DFT results

crystal  symmetry  system  method  remark  result
Al2MgO4 spinel  Fd-3m, no. 227  mercury atom occupying an aluminum lattice site, 1 in 16  TM  -  net spin magnetization integrated over the cell 1 μB; maximum spin magnetic moment on a single atom 0.186 μB
Al3In4P3As4  Cm, no. 8  mercury atom occupying an aluminum lattice site (site 2 of 3), 1 in 9  DFT (PBEsol)  doubtful  net spin magnetization integrated over the cell 0.396 μB; maximum spin magnetic moment on a single atom 0.058 μB
HgCoC4N4S4  I-4  B substituting for C, 25% B  TASK  -  net spin magnetization integrated over the cell 4.001 μB; maximum spin magnetic moment on a single atom 2.905 μB
Ga3RuTb  Pm-3m, no. 221  neutral interstitial oxygen, 30-atom cell  hybrid DFT (HSE06)  -  net spin magnetization integrated over the cell 36.57 μB; maximum spin magnetic moment on a single atom 6.062 μB
SnSrK2Br6  R3, no. 146  antimony atom occupying a tin lattice site, 1 in 4  DFT-LDA  -  net spin magnetization integrated over the cell 1 μB; maximum spin magnetic moment on a single atom 0.679 μB
TaGaO4  Cmmm, no. 65  fluorine atom occupying an oxygen lattice site (next to 1 Ga and 2 Ta), 1 in 16  r2SCAN+D3(BJ)-ATM  -  net spin magnetization integrated over the cell 1 μB; maximum spin magnetic moment on a single atom 0.194 μB
AlGa3N3P  R3m, no. 160  carbon atom occupying a nitrogen lattice site, 1 in 12  PBEsol+D3(BJ)  doubtful: the moment doesn't fit the electron count, so bands are partly filled on this k-mesh  net spin magnetization integrated over the cell 0.742 μB; maximum spin magnetic moment on a single atom 0.246 μB
In4Ag2PdBa  R-3m, no. 166  iron atom occupying a palladium lattice site, 1 in 4  WC  doubtful  net spin magnetization integrated over the cell 2.044 μB
Heusler Ga2RhLi  -  iron atom occupying a rhodium lattice site, 1 in 8  DFT (r2SCAN)  doubtful  net spin magnetization integrated over the cell 1.912 μB
Co4YNaO8  F-43m, no. 216  platinum atom occupying a cobalt lattice site, 1 in 8  hybrid DFT (HSE06)  doubtful  net spin magnetization integrated over the cell 0.005 μB; maximum spin magnetic moment on a single atom 0.014 μB
Y2SSe2  Cmcm, no. 63  neutral yttrium vacancy defect (6-fold site), 30-atom cell  DFT (r2SCAN)  doubtful  net spin magnetization integrated over the cell 0.111 μB; maximum spin magnetic moment on a single atom 0.018 μB
Pb3O4  Pbam, no. 55  niobium atom occupying a lead lattice site (site 1 of 2), 1 in 12  OFR2  doubtful  net spin magnetization integrated over the cell 0.500 μB; maximum spin magnetic moment on a single atom 0.111 μB
PuOF  P4/nmm, no. 129  chlorine atom occupying an oxygen lattice site, 1 in 8  HISS  -  net spin magnetization integrated over the cell 41 μB; maximum spin magnetic moment on a single atom 4.402 μB
zinc-blende MgSe  F-43m, no. 216  chromium atom occupying a magnesium lattice site, 6.25% Cr  SCAN+rVV10  -  net spin magnetization integrated over the cell 4.001 μB; maximum spin magnetic moment on a single atom 3.757 μB
Cs4Au2AsBi  Amm2  neutral As vacancy, 32-atom cell  DFT (r2SCAN)  doubtful  net spin magnetization integrated over the cell 1 μB
MgO  Fm-3m  Nb substituting for Mg, 3.7% Nb  MGGAC  -  net spin magnetization integrated over the cell 3.005 μB; maximum spin magnetic moment on a single atom 2.126 μB
K2CaMgAs2  P-4m2  Sn substituting for As, 1 in 8  DFT (PBEsol)  -  net spin magnetization integrated over the cell 1 μB; maximum spin magnetic moment on a single atom 0.335 μB
CuAl2-type FeGe2  -  gold atom occupying a germanium lattice site, 1 in 16  DFT (r2SCAN)  doubtful  net spin magnetization integrated over the cell 14.44 μB
RuLuNaH6  F-43m, no. 216  hafnium atom occupying a lutetium lattice site, 1 in 4  LDA (VWN)  doubtful  net spin magnetization integrated over the cell 0.001 μB; maximum spin magnetic moment on a single atom 0.000 μB
MgCaLiSiN3  C2/m, no. 12  sulfur atom occupying a nitrogen lattice site (4-fold site), 1 in 12  TM  -  net spin magnetization integrated over the cell 0.997 μB; maximum spin magnetic moment on a single atom 0.059 μB
Cs8SeCl5Br2  C2/m, no. 12  close pair  DFT (PBEsol)  -  net spin magnetization integrated over the cell 2 μB; maximum spin magnetic moment on a single atom 0.853 μB; pair interaction energy (negative = attractive) -0.069 eV
Mg3Zn4O7  C2/m  neutral Zn vacancy (site 1 of 2), 42-atom cell  DFT (r2SCAN)  -  net spin magnetization integrated over the cell 2 μB; maximum spin magnetic moment on a single atom 0.197 μB
thortveitite-type In2Ge2O7  C2/m  Cr substituting for Ge, 1 in 8  DFT (PBEsol)  -  net spin magnetization integrated over the cell 2 μB; maximum spin magnetic moment on a single atom 1.545 μB
CdSiN2  Pna2_1, no. 33  carbon atom occupying a nitrogen lattice site (site 2 of 2), 1 in 16  DFT (r2SCAN)  -  net spin magnetization integrated over the cell 1 μB; maximum spin magnetic moment on a single atom 0.369 μB
Zn2CdPbSe4  I-4, no. 82  silver atom occupying a lead lattice site, 1 in 4  hybrid DFT (HSE06)  doubtful  net spin magnetization integrated over the cell 0.000 μB; maximum spin magnetic moment on a single atom 0.000 μB
Pb2CaO2Cl2  -  neutral chlorine vacancy defect in a sheet, 35-atom cell  r2SCAN+rVV10  -  net spin magnetization integrated over the cell 1 μB; maximum spin magnetic moment on a single atom 0.084 μB
ordered In0.375Ga0.25Al0.375P  Pm, no. 6  neutral phosphorus vacancy defect (site 4 of 8), 32-atom cell  DFT-LDA  doubtful: the moment doesn't fit the electron count, so bands are partly filled on this k-mesh  net spin magnetization integrated over the cell 0.516 μB; maximum spin magnetic moment on a single atom 0.088 μB
orthorhombic TiCaO3  -  cerium atom occupying a calcium lattice site, 1 in 8  DFT (PBEsol)  doubtful  net spin magnetization integrated over the cell 0.483 μB; maximum spin magnetic moment on a single atom 0.601 μB
Mg2In3GaO8  R-3m  neutral Ga vacancy, 56-atom cell  PBEsol+SOC  -  net spin magnetization integrated over the cell 2.981 μB; maximum spin magnetic moment on a single atom 0.273 μB; largest orbital moment magnitude on any atom 0.001 μB
BaTi2AlO6  Cm  neutral H interstitial, 30-atom cell  TASK  -  net spin magnetization integrated over the cell 2 μB; maximum spin magnetic moment on a single atom 0.746 μB
HfGeN2O  Cm, no. 8  silicon atom occupying a nitrogen lattice site (next to 2 Ge and 1 Hf), 1 in 14  DFT (PBEsol)  doubtful: it relaxed to a cell whose proportions differ from the given one's by over 8%  net spin magnetization integrated over the cell 1 μB; maximum spin magnetic moment on a single atom 0.331 μB
AgNCO  P2_1/m, no. 11  chromium atom occupying a silver lattice site, 1 in 8  rVV10  -  net spin magnetization integrated over the cell 5 μB; maximum spin magnetic moment on a single atom 3.518 μB